| compound | symmetry | functional | result |
|---|---|---|---|
| CoLa₂O₅Rb | P4/mbm | r2SCAN+U | μ_Co 1.73 μB |
| In₄Ti₂Zr | I4/mmm | r2SCAN meta-GGA | μ_Zr -0.17 μB; μ_Ti 0.71 μB |
| EuO₆RaSbSr | C2/c | r2SCAN meta-GGA | μ_Eu 5.92 μB |
| InMnNiPt | F-43m | r2SCAN meta-GGA | μ_Mn 4.03 μB; μ_Ni 0.49 μB; μ_Pt 0.19 μB |
| F₆LiNa₂Ru | P2₁/c | r2SCAN meta-GGA | μ_Ru 0.64 μB |
| Ag₂Cl₈PbPu | P-1 | r2SCAN+rVV10 | μ_Ag -0.05 μB; μ_Pu 4.03 μB |
| AlFe₃Ni₆ | P2₁/m | r2SCAN meta-GGA | μ_Al -0.03 μB |
| C₁₈H₃₂MnN₂O₈P₂ | P-1 | r2SCAN+rVV10 | μ_Mn 4.18 μB |
| F₂FeN | C2/m | r2SCAN+U+rVV10 | μ_Fe 3.45 μB |
| CoGe₂Sc₃ | Pnma | r2SCAN meta-GGA | μ_Co 0.99 μB |
| NiPd₉Zn₂ | P4/mmm | r2SCAN meta-GGA | μ_Ni 1.01 μB |
| Cl₆KPuZn | P-31c | r2SCAN+rVV10 | μ_Pu 4.71 μB |